Calculated properties

- WSi (space group I41/amd): GGA-PBE computed bandgap energy 0.0 eV
- LaOHSe (space group P4/nmm): HSE06 computed bandgap energy 3.7 eV